Calculated properties

When the (111) facet of Ni (4.0 Å film) is calculated with DFT (LDA), the average nearest-neighbor distance ⟨d_NN⟩ is 2.380 Å, the film thickness measured between the outermost atomic centers is 1.927 Å and the shortest interatomic distance d_min is 2.380 Å.
When a (010) slab of WRe (about 9 Å thick ({110} on the underlying cubic axes), with Mo for the outermost Re) is calculated with DFT-PBE, the average nearest-neighbor distance ⟨d_NN⟩ is 2.680 Å, the vertical height h between the lowest and highest atoms is 6.733 Å and the shortest interatomic distance between a substituted site and the remainder of the film is 2.691 Å.
We ran DFT-PBE on the (11-20) facet of BaZrO2 (R3m, no. 160) (5.6 Å film) and found that its average nearest-neighbor distance ⟨d_NN⟩ is 2.091 Å, its film thickness measured between the outermost atomic centers is 5.470 Å and its shortest interatomic distance d_min is 1.888 Å.
When the (100) facet of HfIrSi2 (Pmn2_1, no. 31) (4.0 Å film) is calculated with DFT-PBE, the average nearest-neighbor distance ⟨d_NN⟩ is 2.485 Å, the film thickness measured between the outermost atomic centers is 2.262 Å and the shortest interatomic distance d_min is 2.404 Å.
When the (111) facet of AuCu3-type NdPt3 (4.7 Å film) is calculated with DFT-PBEsol, the average nearest-neighbor distance ⟨d_NN⟩ is 2.774 Å, the film thickness measured between the outermost atomic centers is 3.074 Å and the shortest interatomic distance d_min is 2.716 Å.
When the (010) facet of Ti3SeS2 (Cm, no. 8) (8.2 Å film) is calculated with DFT-PBEsol, the average nearest-neighbor distance ⟨d_NN⟩ is 2.419 Å, the film thickness measured between the outermost atomic centers is 7.314 Å and the shortest interatomic distance d_min is 2.338 Å.
We ran DFT-PBEsol on the (101) facet of collapsed tetragonal CaFe2As2 (I4/mmm, no. 139) (7.3 Å film) (remark: doubtful) and found that its average nearest-neighbor distance ⟨d_NN⟩ is 2.395 Å, its film thickness measured between the outermost atomic centers is 6.457 Å and its shortest interatomic distance d_min is 2.225 Å.
We ran DFT-r2SCAN on the (001) surface of Mo (Im-3m) (11.0 Å film) and found that its average nearest-neighbor distance ⟨d_NN⟩ is 2.670 Å, its film thickness measured between the outermost atomic centers is 9.150 Å and its shortest interatomic distance d_min is 2.627 Å.
When the (11-20) surface of Ba2AgAuBi2 (P-6m2) (7.5 Å film) is calculated with DFT-PBE, the average nearest-neighbor distance ⟨d_NN⟩ is 3.034 Å, the film thickness measured between the outermost atomic centers is 5.428 Å and the shortest interatomic distance d_min is 2.794 Å.
When a (110) film of AlCu (about 8 Å thick, with In for the outermost Al) is calculated with DFT-PBEsol, the average nearest-neighbor distance ⟨d_NN⟩ is 2.559 Å, the vertical height h between the lowest and highest atoms is 7.094 Å and the shortest interatomic distance between a substituted site and the remainder of the film is 2.696 Å.
When the (10-10) facet of δ-AuSn (15.0 Å film) is calculated with DFT-PBEsol, the average nearest-neighbor distance ⟨d_NN⟩ is 2.791 Å, the film thickness measured between the outermost atomic centers is 13.41 Å and the shortest interatomic distance d_min is 2.750 Å.
We ran DFT-PBEsol on the (0001) facet of quartz (SiO2) (P3_121, no. 152) (5.5 Å film) and found that its average nearest-neighbor distance ⟨d_NN⟩ is 1.578 Å, its film thickness measured between the outermost atomic centers is 4.476 Å and its shortest interatomic distance d_min is 1.525 Å.
We ran DFT-PBE on the (110) surface of L10 PtZn (P4/mmm) (10.2 Å film) and found that its average nearest-neighbor distance ⟨d_NN⟩ is 2.666 Å, its film thickness measured between the outermost atomic centers is 8.343 Å and its shortest interatomic distance d_min is 2.622 Å.
We ran DFT-PBE on a free-standing 2D crystal of Pb2Sn2I7Br and found that its average nearest-neighbor distance ⟨d_NN⟩ is 3.171 Å, its vertical height h between the lowest and highest atoms is 3.768 Å, its lattice parameter along the a axis is 9.184 Å, its b is 15.92 Å, its average distance between Br and its 3 nearest neighbours is 3.056 Å and its average distance between I and its 3 nearest neighbours is 3.249 Å.
When a sheet of Pb4SO3 is calculated with DFT-PBE, the average nearest-neighbor distance ⟨d_NN⟩ is 2.405 Å, the vertical height h between the lowest and highest atoms is 2.442 Å, the average distance between O and its 4 nearest neighbours is 2.434 Å and the average distance between S and its 4 nearest neighbours is 2.650 Å.
When the (11-20) surface of IrAl3 (R-3m) (8.6 Å film) is calculated with DFT-r2SCAN, the average nearest-neighbor distance ⟨d_NN⟩ is 2.567 Å, the film thickness measured between the outermost atomic centers is 7.193 Å and the shortest interatomic distance d_min is 2.439 Å.